Calculated properties

RhPdCuSe4 in Imma, no. 74 by r²SCAN -> interband ε_2 at 0.5 eV 17, interband ε_2 at 0.75 eV 14, interband ε_2 at 1 eV 16, interband ε_2 at 1.25 eV 22, interband ε_2 at 1.5 eV 21, interband ε_2 at 2 eV 17